DFT results

| compound | space group | case | functional | remark | result |
|---|---|---|---|---|---|
| Al2Co5Cu3 | Pm | - | PBEsol | - | average bond length from Cu to its 12 closest atoms 2.531 Å; average bond length from Co to its 12 closest atoms 2.520 Å |
| Mo2STe7W2 | P1 | antimony on the tellurium site (site 6 of 7), substitution level 1/14 | r2SCAN+rVV10 | - | lattice parameter a 3.491 Å; length of lattice vector b 6.056 Å; lattice parameter c 14.43 Å; ⟨dNN⟩ (dopant site, 3-fold coordination) 2.770 Å; per-atom volume change ΔV/V0 -0.459 % |
| Mg2Pd5Ag3Au2 | Cm | - | SevenNet-l3i5 (machine-learned potential) | - | incompressibility 115 GPa |
| CdZr (101) surface | P4/nmm | thickness t = 8.7 Å | v2-sregTM | - | electronic DOS in a window of about ±0.2 eV centered on the Fermi energy 1.023 states/eV per atom |
| AlMn2Ti | P4/mmm | neutral vacancy on the titanium sublattice, relative to the pure elements, supercell of 32 atoms | PBEsol | doubtful | E_f 3.8 eV |
| InAlI4 | P21/m | neutral I vacancy (site 1 of 6), 24-atom cell | r2SCAN+rVV10 | - | average outward displacement of the defect's nearest neighbors -0.251 Å; largest displacement of a host atom 0.965 Å |
| Cd3HgS4 | P-43m | zinc on the mercury site, substitution level 1/4 | HSE06 | doubtful: it includes the strain energy of another functional's geometry | substitution energy E_sub -1.4 eV |
| SrZn3 (100) surface | C2/m | thickness t = 6.1 Å | PBEsol | - | electronic DOS in a window of about ±0.4 eV centered on the Fermi energy 0.612 states/eV per atom |